Simulation summary

| crystal | symmetry | system | theory | remark | result |
|---|---|---|---|---|---|
| amorphous Ga-Zn oxide (Ga:Zn = 1:1) | - | O atom (bonded to 3 Ga; 2.63 Å from the defect) at interstitial H (charge -1; as H on metal; nearest metals Ga at 1.5 Å, Zn at 2.1 Å, Ga at 2.7 Å, Zn at 2.9 Å and Ga at 3.1 Å) | HSE06 on r²SCAN geometries | such values missed their lab check; a learned potential made the glass; usually not the lowest form at this charge | nuclear quadrupole coupling constant C_Q of ¹⁷O 5.24 MHz |
| GaN | - | Mo_Ga, charge +1, spin 1, about C3v symmetry | r²SCAN on HSE06 geometries | - | spin population summed over all Ga atoms 0.16 electrons; spin population summed over all Mo atoms 1.52 electrons; spin population summed over all N atoms 0.32 electrons |
| BP (space group F-43m) doped with 6.7×10²⁰ cm⁻³ Si occupying 1.56% of the P sublattice | - | periodic array of neutral dopants, at the undoped r2SCAN lattice, no spin-orbit coupling | TASK on r²SCAN geometries | not checked against measurements | free-hole count per dopant 1 |
| amorphous In-Ga oxide (In:Ga = 1:2) | - | In atom (bonded to 5 O at 2.06 to 2.16 Å), defect-free, quenched sample 8 | r²SCAN | such values missed their lab check, which had only other elements; a learned potential made the glass | nuclear quadrupole interaction constant C_Q(¹¹⁵In) 136 MHz; EFG asymmetry parameter η 0.82 |
| Hf(HCl)(NH2)Cp2Cl adsorbed on Hf/N-terminated HfN(100) | - | - | r²SCAN+rVV10//rev-vdW-DF2 | the same calculation in rev-vdW-DF2 missed its lab check; an adsorbate's ring lies on the surface, and has nearly left its metal; some starts fell apart, so it may be short-lived | formation energy (reference states: Hf(s), CH4(g), HCl(g), NH3(g), H2(g)) 4.99 eV |
| monoclinic ZrO2 | - | Co_i migration, path: the lowest for long-range travel within one plane, charge +3 | r²SCAN | a change of spin could lower the barrier; a rival form or path lies close; not checked against measurements | activation volume for migration (positive when the barrier increases with pressure) 18.0 Å3 |
| adsorbate-free Al(111) | - | C atom (in CH3; bonded to 3 H, and to Al of the surface) of the adsorbed product of the step GaMe3 → GaMe2* + Me*, coverage 0.91 per nm² | r²SCAN ΔSCF on r²SCAN+rVV10 geometries | not checked against measurements; the product may have lower forms | ΔBE(C 1s) vs. C bonded to 3 H and Ga in GaMe3(g) (adsorbate-free surface work function added) -2.43 eV; initial-state part of the C 1s shift (relative to C bonded to 3 H and Ga in gaseous GaMe3, after adding the adsorbate-free surface's work function) 0.01 eV; final-state (screening) part of the C 1s shift (relative to C bonded to 3 H and Ga in gaseous GaMe3, after adding the adsorbate-free surface's work function) -2.44 eV |
| the gas-phase abstraction InCl3 + GeH3 → InCl2 + GeH3Cl | - | - | ωB97X-D3(BJ) | - | distance between the In and Cl atoms of the reacting bond in the first reactant 2.28 Å; Mayer bond order of the reacting In-Cl bond in the first reactant 1.06; q(In) (Hirshfeld, reactant 1) 0.67 e |
| AlN | - | Sc_Al–Vac_Al, charge -2, spin 1/2, about C1 symmetry, nucleus: Sc with 5 N at 1.93 to 2.72 Å, part of the defect, 4.36 Å from the atom with the most spin | PBEsol on HSE06 geometries | transition-metal guests' couplings missed their lab check | isotropic ⁴⁵Sc hyperfine coupling constant A_iso -0.83 MHz; b(⁴⁵Sc) (where A_∥ = a + 2b) -0.36 MHz |
| initially clean buckled-dimer Si(100)-p(2×2) with 13.5 F atoms added per nm² | - | one impact of a neutral 15 eV Ar atom, incident along the normal, on a line that passes 0.72 Å from F 1.0 Å above the top and 1.81 Å from Si 0.2 Å below the top, slab at 0 K, depths below the host's highest atom, negative above it | r²SCAN molecular dynamics | one trajectory, not a mean | E_kin,slab(t = 1.3 fs) 0.00 eV; E_kin,slab(t = 8.9 fs) 0.00 eV; E_kin,slab(t = 16.7 fs) 0.06 eV; E_kin,slab(t = 25.5 fs) 2.24 eV; E_kin,slab(t = 39.7 fs) 7.57 eV; E_kin,slab(t = 55.8 fs) 5.93 eV |
| ZrSiO4 | I41/amd | vacancy of Si, net spin 0 μB at charge -2 and 1 μB at charge -3, in a metastable form at charge -2 | HSE | one charge is never the lowest (negative U) | ΔQ (-2/-3) 6.44 amu^½ Å; largest shift in atomic position between the relaxed -2 and -3 charge states 1.20 Å |
| single Au adatom at a close-packed step of fcc Co(100) | - | - | transition-state theory on r²SCAN+rVV10 with RPBE's prefactor | this method missed its lab check on barriers; the prefactor is assumed, and may be tenfold off | rate constant k(25 °C) per path for descent of the step by the exchange mechanism 0.054 s⁻¹; rate constant k(100 °C) per path for descent of the step by the exchange mechanism 27 s⁻¹; rate constant k(250 °C) per path for descent of the step by the exchange mechanism 32000 s⁻¹; rate constant k(400 °C) per path for descent of the step by the exchange mechanism 1.6e+06 s⁻¹ |
| Si3≡Si• dangling bond near the Al2O3/Si(001) interface | - | 0.9 Å into the Si from interface 1, the upper (001) face of Si against Al2O3, total charge 0, reaction: Si-H → bare Si + H on a nearby anion | HSE06 + transition-state theory with a kT/h prefactor | one path at one site in one model; the atom ends bonded to another, not bare; this method missed its lab check | log10(k_rev/s⁻¹) with zero-point energy correction at 125 °C 6.2; log10(k_rev/s⁻¹) with zero-point energy correction at 400 °C 9.2 |
| CH2CH2OH adsorbed on the MeCp-precovered Ir(111) surface (1.9 MeCp/nm²) | - | 1.61 nm² cell | rev-vdW-DF2 | this method missed its lab check on clean surfaces | E_form (ref. CH4(g), H2O(g), H2(g)) 1.37 eV |
| one Br atom on free-standing monolayer h-BN, single B vacancy with 3 rim atoms replaced by O | - | where it lands | r²SCAN+rVV10 | - | guest–midplane distance 2.72 Å; QTAIM charge of Br -0.23 e; magnetic moment of Br inside the projector-augmented-wave sphere 0.51 μB; nearest-neighbor distance from guest Br to sheet N 2.70 Å; maximum displacement d_max of any atom in the sheet 0.04 Å; total m_spin 1 μB |
| C occupying one Si site near the interface between (11-20)-oriented 4H-SiC and its SiO2 overlayer | - | 2.1 Å into the amorphous SiO2 from interface 2, at a site bonded to 4 O | HSE | one site in one model; not converged with the cell's size; this method missed its lab check | thermodynamic transition level ε(+2/+1) relative to the 4H-SiC valence band maximum 0.48 eV; E_C − ε(+2/+1) of 4H-SiC 2.65 eV; trap energy E_T − E_V for the +2/+1 transition, with respect to the a-SiO2 valence band 2.64 eV; (+2/+1) charge transition level below the CBM of amorphous SiO2 4.84 eV |
| gas-phase ion-pair formation e⁻ + Cu(acac)(py) → Cu(acac)⁻ + pyridine⁺ + e⁻ | - | acac: acetylacetonato, py: pyridine | B2GP-PLYP-D3(BJ)//ωB97X-D3(BJ) | not checked against measurements | thermochemical onset at 0 K 10.30 eV |
| SiC | F-43m | F interstitial at the Si-core 30° Shockley partial dislocation, Burgers vector 1/6⟨112⟩, line along ⟨110⟩, glide plane (111), core structure: glide set, with its core atoms paired along the line, one defect per 12.3 Å of line | r²SCAN | - | nearest-neighbour distance of F in the bulk, charge state +1 1.52 Å; Löwdin partial charge of F in the bulk for the +1 charge state -0.26 e |
| adsorbed atomic H on Ni/Si-terminated, (111)-oriented NiSi predosed with O to a coverage of 13.0 × 10¹⁴ atoms/cm² | - | 1.16 nm² cell | rev-vdW-DF2 | the surface itself rearranges; the layer rearranges into a lower form than its reference; an adsorbed state may be short-lived; the layer has a lower arrangement that the search missed; may include a further rebuilding of the surface | closest H(ads)–Ni(surf) contact 1.55 Å; closest H(ads)–Si(surf) contact 1.71 Å |
| adsorbate-free InAs(110) | - | etch step CH2F2(g) → CH2F (on 1 As) + F (on 1 In) (CH2F2 breaking its C-F bond), 1.57 nm² cell | r²SCAN+rVV10 | - | scissile F–C bond length in the transition structure 1.91 Å; lower-bound value of the transition structure's imaginary frequency 463 cm^-1 |
| gas-phase reaction Hf(nPr)(OMe)3 → Hf(OMe)3 + nPr | - | - | a collision-limit estimate on ωB97M-V//PBE0-D3(BJ) | not checked against measurements | log10 of the upper limit to the high-pressure-limit rate constant (s⁻¹) at 200 °C -13.4; log10 of the upper limit to the high-pressure-limit rate constant (s⁻¹) at 300 °C -7.4; log10 of the upper limit to the high-pressure-limit rate constant (s⁻¹) at 400 °C -3.3 |
| amorphous oxide of Ga and Zn in the atomic ratio 1:2 | - | Zn atom (bonded to 4 O; 3.18 Å from the defect) at an O vacancy holding one H (charge -1; as H on metal; the missing O was bonded to 1 Ga and 3 Zn; nearest metals Ga at 1.8 Å, Zn at 2.1 Å, Zn at 2.2 Å, Zn at 2.8 Å and Zn at 3.2 Å) | HSE06 on r²SCAN geometries | such values missed their lab check; a learned potential made the glass; metals trap two of the electrons, and in HSE06 such forms are almost never as stable as charge +1 | zinc-67 quadrupolar coupling C_Q -19.9 MHz |
| initially bare diamond(100), with symmetric dimers (2×1), after adsorbing 7.9 HF per nm² | - | 1.01 nm² cell | r²SCAN+rVV10 | r2SCAN+rVV10's magnetism here may be an artefact | average Bader charge, before surface modification, on surface C atoms that receive 1 added F -0.04 e; average Bader charge on surface C atoms with 1 added F, after surface modification 0.57 e; average backbond length to C before the modification for surface C bound to 1 of the added F (intact backbonds only) 1.469 Å; ⟨d(C–C)⟩ of the intact back bonds after modification for surface C bonded to 1 of the added F atoms 1.560 Å |
| amorphous HfO2 between Ti3AlC(001) electrodes | - | added Cl atom (bonded to 1 Al at 2.24 Å and 2 Hf at 2.59 to 2.63 Å; 1.9 Å into the amorphous HfO2 from the electrode's outer plane) at Cl on O's site (1.9 Å into the amorphous HfO2 from the electrode's outer plane) in a stack | LAK ΔSCF on r²SCAN geometries | atoms' shifts narrowly missed their lab check; one small model of the interface; the stack's own moments are left out; the oxide's binding energies are probably too high | Cl 2p3/2 CEBE (zero at E_F, scale calibrated to one measured line) 200.52 eV |
| P* on Ru(10-10) | - | 1.4 P atoms/nm², most stable site | rev-vdW-DF2 | - | P height above the topmost atoms of the clean surface 1.24 Å; shortest P–Ru distance 2.37 Å; Bader net atomic charge Q(P) -0.17 e |
| SiO2 on (001)-oriented Si (structure model 3) | - | Si dangling bond (backed by three Si, a centre of the Pb family) near the interface, 0.9 Å into the Si from interface 1, total charge 0, reaction: Si-H + HCl → Si-Cl + H2 | r²SCAN | one path at one site in one model; not checked against measurements | E_a (forward) 0.87 eV; reverse reaction barrier 1.68 eV; reaction energy (negative = exothermic) -0.81 eV |
| AlSc | Pm-3m | freestanding [100]-oriented nanowire, 0.6 nm in diameter,, 5 atoms per repeat, as Al3Sc2 | PBEsol on rescaled r²SCAN geometries | not checked against measurements | formation energy per atom relative to the bulk compound at 0 K (chemical potential of excess atoms taken from aluminum metal) 1.276 eV atom⁻¹; nominal-area surface energy γ (0 K, excess atoms at the chemical potential of bulk Al metal) 1.63 J/m^2 |
| dimerized (100) surface of Si0.5Ge0.5 with (2×1) periodicity and one chlorine atom adsorbed on each dimer atom | - | surface Cl atom (bonded to Si of the adsorbate; 3.6 Å above the adsorbate-free surface's top heavy atom) beside reacted Si2H6 (split into ClH3Si (with Cl from the slab, with no bond to the surface) and SiH3 (on Ge)), coverage 0.82 per nm² | r²SCAN ΔSCF on r²SCAN+rVV10 geometries | its lab check passed, but had no case like this; one random arrangement of the alloy; other products may be lower | binding energy E_b of the chlorine 2p3/2 level with respect to the vacuum level of the surface without adsorbates (calibrated to one measured line) 205.23 eV |
| regular Si atom (as a self-trapping site) near the interface of HfO2/nitrided SiO2 on Si(001) | - | 2.3 Å into the amorphous SiO2 from interface 1, the upper (001) face of Si against SiO2, at a site bonded to 4 O | r²SCAN | one site in one model; shallow levels aren't counted | defect charge stable across the Si bandgap 0.00 e |
| gas-phase reaction NiCl2(PH3) → NiCl2 + PH3 | - | - | a collision-limit estimate on CCSD(T)//PBE0-D3(BJ) | not checked against measurements; a ground state's spin is unsure; the program warned about an electronic state | log10 of the upper limit to the high-pressure-limit rate constant (s⁻¹) at 200 °C 7.8; log10 of the upper limit to the high-pressure-limit rate constant (s⁻¹) at 300 °C 9.2; log10 of the upper limit to the high-pressure-limit rate constant (s⁻¹) at 400 °C 10.2 |
| the reaction MoO(OH)Cl2* + H* → MoOCl2* + H2O* on Mo/Si-terminated tetragonal MoSi2(110) | - | - | rev-vdW-DF2 | this method missed its lab check; the saddle is only one stage's, and another may be higher; DFT didn't follow the whole path | activation energy relative to the separately adsorbed reactants 1.39 eV |
| amorphous oxide of In and Ga in the atomic ratio 2:1 | - | O atom (neighbours Ga at 2.00 Å (which has 6 O), In at 2.09 Å (6 O), In at 2.14 Å (6 O), In at 2.24 Å (6 O)), defect-free, quenched sample 3, 1 eV broadening, energy scale calibrated to ZnO's measured peak | r²SCAN with a full core hole | not checked against measurements; a learned potential made the glass | peak absorption cross section at the oxygen K edge (1st peak out of 2) 0.92 Mb; X-ray absorption cross-section σ at the 2nd of 2 O K-edge peaks 0.87 Mb |